Computed values

Co at the coincidence interface of Ir(111) with β-Si3N4(0001), one solute atom per 1.60 nm², matched at 25:3 surface cells, rotated by 30°, Si3N4 strained by 3.2% and 3.2%; PBEsol (remark: not checked against measurements; an idealized interface, with no sites tried inside the Si3N4); lowest segregation energy, referenced to a substitutional site in bulk Ir (negative values favour segregation) -0.35 eV
Zn at the Σ7 (321)[-111] symmetric tilt grain boundary in fcc Ir, substituting for Ir 2.0 Å from the boundary plane, one solute atom per 0.83 nm²; r2SCAN (remark: this method missed its lab check); segregation energy ΔE_seg from a bulk Ir substitutional site (negative if bound) -0.08 eV